First-principles data

We ran DFT (r2SCAN) on KVOF₄ (#14) and found that its nearest-neighbour bond length d(V–O) is 1.57 Å, its nearest-neighbour bond length d(V–F) is 1.80 Å and its nearest-neighbour bond length d(K–F) is 2.69 Å. When HgAs2 (C2/m) is calculated with r²SCAN+rVV10, the visible transmittance T_vis at a film thickness of 10 nm is 32 %, the spectral width of the hyperbolic regime is 0.30 eV and the average interband contribution to Im(ε) in the 800–2500 nm range is 1.3. We ran r²SCAN+rVV10 on BaY₂S₄ (barium yttrium sulfide) (#63) and found that its average volume of barium atoms by Bader partitioning is 25.7 Å^3, its average volume of yttrium atoms by Bader partitioning is 14.5 Å^3 and its average volume of sulfur atoms by Bader partitioning is 31.2 Å^3. We ran DFT (r2SCAN) on BaCO₃ (#160) and found that its number of 5p electrons per barium atom in filled states is 6.0, its barium 5p band centre (filled states only, valence band top at zero) is -10.69 eV, its number of 2p electrons per carbon atom in filled states is 1.4, its carbon 2p band centre (filled states only, valence band top at zero) is -5.71 eV, its number of 2p electrons per oxygen atom in filled states is 4.9 and its oxygen 2p band centre (filled states only, valence band top at zero) is -2.93 eV. When Ca4Ta2O9 (P63/m) is calculated with DFT (r2SCAN), the formation energy per atom is -3.3 eV atom⁻¹. When KAlSn₂F₈ (potassium aluminum tin fluoride) (#2) is calculated with DFT (r2SCAN), the density-of-states mass of conduction electrons is 2.2 m₀, the effective density of states in the conduction band at 300 K is 8.1e+19 cm^-3, the energy difference between the first and second conduction bands is 0.40 eV, the valence-band hole effective mass is 1.9 m₀, the hole density-of-states effective mass is 3.7 m₀ and the Nv at 300 K is 1.8e+20 cm^-3. When Cs4Mg2PbSn (Amm2) is calculated with hybrid DFT (HSE06), the calculated electronic band gap is 0.5 eV. When Y₂CoGe₃ (yttrium cobalt germanide) (#25) is calculated with DFT (r2SCAN), the plasma frequency is 2.49 eV, the root mean square (RMS) electron velocity on the Fermi surface is 3.99 ×10⁵ m/s, the product of electrical resistivity ρ and carrier mean free path λ is 35.1 ×10⁻¹⁶ Ω m², the smallest intraband plasma frequency is 1.56 eV, the largest principal plasma frequency is 3.32 eV and the ρλ product along the best axis is 22.2 ×10⁻¹⁶ Ω m². When ZnNiTi(PO₄)₃ (#161) is calculated with r²SCAN+U, the bulk resistivity times mean free path along the axis where the product is largest is 191 ×10⁻¹⁶ Ω m² and the transport spin polarization Pt is 100 %. When Fr2Rb5O2Br3 (I4/mmm) is calculated with r²SCAN+rVV10, the electron effective mass m* is 0.36 m₀. We ran r²SCAN+rVV10 shifted to the HSE06 gap on the Ba-Bi compound Ba₃Bi₂ (#164) and found that its zero-frequency electronic refractive index is 3.22, its high-frequency relative permittivity is 10.3, its index of refraction at 589 nm is 3.58, its static electronic birefringence is 0.070, its double refraction for 589 nm light is 0.470 and its optical absorption edge at 1 μm⁻¹ (direct transitions only) is 0.89 eV. When the Ba-Ag-Zn compound Ba₃AgZn₂ (#123) is calculated with DFT (r2SCAN), the spectral width of the hyperbolic regime is 0.00 eV and the average interband contribution to Im(ε) in the 800–2500 nm range is 21. We ran DFT (r2SCAN) on the Mo-Ni-Ir compound MoNi₂Ir (#62) and found that its Mo 4d contribution to N(EF) in states per eV per Mo atom is 0.73, its Ni 3d contribution to N(EF) in states per eV per Ni atom is 0.62 and its Ir 5d contribution to N(EF) in states per eV per Ir atom is 0.54. We ran DFT (r2SCAN) on the Yb-Ac-Mg compound YbAc₂Mg (#225) and found that its absorption cross section per particle volume (C_abs/V) for a small sphere immersed in water, 400 to 700 nm is 13 μm²/μm³ and its absorption cross section per particle volume (C_abs/V) for a small sphere immersed in water, 700 to 1350 nm is 5.6 μm²/μm³. When C₃₂H₃₀Fe₂N₄O₂ (#2) is calculated with r²SCAN+rVV10, the hull distance is 214 meV atom⁻¹, the cohesive energy is 5.06 eV atom⁻¹ and the theoretical density is 1.67 g/cm^3. When V5Mo4Co (P4/mmm) is calculated with DFT (r2SCAN), the spectral width of the hyperbolic regime is 0.00 eV and the average interband contribution to Im(ε) in the 800–2500 nm range is 54. We ran r²SCAN+rVV10 on Ba2CuS3 (Immm) and found that its interband part of Im ε(ω) at a photon energy of 3 eV is 2.7 and its interband part of Im ε(ω) at a photon energy of 5 eV is 4.4. When Sc2HfTiAs4 (P2/m) is calculated with DFT (r2SCAN), the principal component of the electric field gradient at the hafnium site is -2.94 ×10²¹ V/m², the EFG asymmetry (Hf) is 0.09, the magnitude of CQ(Hf) is 240 MHz, the highest nuclear quadrupole resonance frequency of hafnium is 51.3 MHz, the principal component of the electric field gradient at the titanium site is 1.47 ×10²¹ V/m² and the EFG asymmetry (Ti) is 0.65. We ran DFT (r2SCAN) on Ta2Nb5Co6 (R-3m) (remark: With all its spins parallel, the crystal lies 9.4 meV per spin above this order in r2SCAN, which is far less than in the model. So its spins don't follow the model, and none of these values can be relied on) and found that its θCW is -198 K. When CaInGa (P63mc) is calculated with DFT (r2SCAN), the B0 is 50 GPa. We ran DFT (r2SCAN) on the Mg-Zn-Al compound Mg₃ZnAl₁₂ (#123) and found that its interband part of Im ε(ω) at a photon energy of 0.5 eV is 143, its interband part of Im ε(ω) at a photon energy of 0.75 eV is 94, its interband part of Im ε(ω) at a photon energy of 1 eV is 57, its interband part of Im ε(ω) at a photon energy of 1.25 eV is 37, its interband part of Im ε(ω) at a photon energy of 1.5 eV is 27 and its interband part of Im ε(ω) at a photon energy of 2 eV is 35. We ran DFT (r2SCAN) on BiTiTaO₆ (bismuth titanium tantalum oxide) (#163) and found that its bandgap pressure coefficient αP is -25.8 meV/GPa, its calculated change in band gap per unit volumetric strain is 3.80 eV, its calculated derivative of the smallest direct gap with respect to ln V is 3.34 eV and its bulk modulus −V(∂P/∂V) is 147 GPa. We ran DFT (r2SCAN) on La8Ir3 (R-3) and found that its formation energy per atom is -0.5 eV atom⁻¹. We ran DFT (r2SCAN) on Li₅SiN₃ (#15) and found that its nearest-neighbour bond length d(Si–N) is 1.74 Å and its nearest-neighbour bond length d(Li–N) is 1.91 Å. We ran DFT (r2SCAN) on CsPbBrF₂ (#63) and found that its nearest-neighbour bond length d(Pb–F) is 2.34 Å, its nearest-neighbour bond length d(Cs–F) is 3.01 Å and its nearest-neighbour bond length d(Pb–Br) is 3.54 Å. We ran DFT (r2SCAN) on Rb2Zn3S4 (Ibam) and found that its average volume of rubidium atoms by Bader partitioning is 27.1 Å^3, its average volume of zinc atoms by Bader partitioning is 13.2 Å^3 and its average volume of sulfur atoms by Bader partitioning is 30.6 Å^3. When V₃WTe₇Se (#160) is calculated with r²SCAN+rVV10, the V 3d contribution to N(EF) in states per eV per V atom is 0.24, the W 5d contribution to N(EF) in states per eV per W atom is 0.19, the Te 5s contribution to N(EF) in states per eV per Te atom is 0.002, the Te 5p contribution to N(EF) in states per eV per Te atom is 0.033 and the Se 4p contribution to N(EF) in states per eV per Se atom is 0.095. We ran r²SCAN+rVV10 on Fr₂PdS₂ (francium palladium sulfide) (#71) and found that its atomic volume is 30 A^3/atom. We ran DFT (r2SCAN) on Li6TlNbO6 (R-3m) and found that its atomic volume is 10 A^3/atom. We ran r²SCAN+rVV10 shifted to the HSE06 gap on TlSrTeI (#160) and found that its refractive index at 589 nm (E ⊥ c) is 2.56 and its index of refraction for c-polarized light (589 nm) is 2.57. When the Hf-Mn-Au compound HfMnAu₄ (#123) is calculated with DFT (r2SCAN), the lightness (L*) is 74, the CIE a* is 0.00, the CIE 1976 b* coordinate is 0.00 and the chroma (C*ab) is 1. When Na3Y3NpTe8 (R-3m) is calculated with r²SCAN+rVV10, the nearest-neighbour bond length d(Y–Te) is 3.07 Å, the nearest-neighbour bond length d(Np–Te) is 3.08 Å and the nearest-neighbour bond length d(Na–Te) is 3.20 Å.